DFT results

* Rb2Na2ZrS3Se in #1: r2SCAN electron effective mass m* 0.65 m0
* CsRbNaAlH6 in #216, (001) in-plane biaxial strain of +1%: HSE06 calculated E_g^dir 3.555 eV
* Cs2CaMgAs2 in #115: HISS second-order elastic constant C33 28.75 GPa, second-order elastic constant C44 9.90 GPa, Poisson's ratio ν_H in the Hill approximation 0.238, longitudinal sound speed in the polycrystalline material 3.244 km/s, v_t (polycrystal) 1.903 km/s, Debye temperature from elastic constants 194.1 K
* InB4N5 in #44, at p = 3 GPa: PET-OMat-S (machine-learned potential) V/N 7.4 Å3/atom
* AcSCl in #216, (111) in-plane biaxial strain of -0.5%: HSE06 calculated E_g^dir 4.833 eV, strain energy E_s 0.403 meV atom⁻¹, mean in-plane stress σ_∥ (positive = tensile) -0.377 GPa
* ordered Hg0.8Zn0.2Se0.4Te0.6 in #44: r2SCAN lattice parameter a 4.459 angstrom, b lattice parameter 4.482 angstrom, c lattice constant 31.56 angstrom, crystallographic density D_x 7.415 g/cm^3, nearest-neighbor distance averaged over all atoms 2.711 angstrom, distance from tellurium to the closest atom in its first coordination shell 2.660 angstrom
* Ti3V3C5N in #123: MACE-MPA-0 (machine-learned potential) B_0 299 GPa
* Na2YBiO4 in #10, at p = 5 GPa: r2SCAN lattice parameter a 5.723 angstrom, b lattice parameter 3.407 angstrom, c lattice constant 5.943 angstrom, crystallographic density D_x 6.222 g/cm^3, nearest-neighbor distance averaged over all atoms 2.332 angstrom, distance from bismuth to the closest atom in its first coordination shell 2.368 angstrom
* Mg2Pb3 in #166: rVV10 density of electronic states g(E) within roughly 0.2 eV on either side of the Fermi level 0.508 states/eV per atom
* Ti2WC2Si in #156: vdW-DF2 density of electronic states g(E) within roughly 0.4 eV on either side of the Fermi level 0.454 states/eV per atom
* Ac4Se3SCl4 in #215: HSE06 calculated band gap 4.42 eV
* ordered Cd0.2Hg0.8Se0.6Te0.4 in #44, (001) in-plane biaxial strain of +1.6%: Stillinger-Weber (force field) (remark: without LO-TO splitting) top zone-centre optical mode 228 1/cm